First-principles data

formula & space group & system & functional & remark & result \\
\hline
Mg5La & P4/mmm, tetragonal & - & HSEsol & - & theoretical Eg 0.00 eV \\
Cd3ZnS3Te & P3m1, trigonal & uniaxial strain ε = -1% along [11-20] & DFT-r2SCAN & - & mean lateral strain ε_lat 0.342 % \\
nitrogen (N) & Immm, orthorhombic & under an applied pressure of 4.5 GPa & LAK & - & electron effective mass 1.41 m0 \\
MnSn6 & Cmcm, orthorhombic & - & DFT-r2SCAN & - & mean density of states in a window of roughly ±0.4 eV centred on EF 0.530 states/eV per atom; degree of spin polarisation around EF -6.79 %; highest spin moment of any atom 3.895 μ_B \\
Li2MgCdAs2 & P-4m2, tetragonal & - & DFT-HSE06 & - & theoretical Eg 1.58 eV \\
InSbO4 & Cmcm & - & DFT-PBEsol & - & Debye temperature ΘD from the average sound velocity 283.8 K \\
HgTe & P63/mmc & at 4 GPa & DFT-r2SCAN & doubtful & mean density of states in a window of roughly ±0.2 eV centred on EF 0.396 states/eV per atom \\
C8H6N2O2S4 & P-1, triclinic & - & HSEsol & - & electron effective mass 1.04 m0 \\
SrHfS3 & Cmcm & - & M08-SO & - & theoretical min. direct gap 3.997 eV \\
MgV3N & Pm-3m, cubic & lattice parameters set to MgTi3N values & r²SCAN+SOC & - & net magnetization 0.84 Bohr magnetons per atom \\
ScB3N4 & Amm2, orthorhombic & Ima2-type ordering & B3PW91 & doubtful: it includes the strain energy of another functional's geometry & ΔE relative to the P-43m configuration -225.2 meV/atom \\
chalcopyrite ZnSnAs2 & I-42d & +1.5% biaxial strain in the (001) plane & N12 & - & E_strained − E_unstrained 2.832 meV/atom; mean in-plane stress σ∥ (positive = tensile) 1.279 GPa \\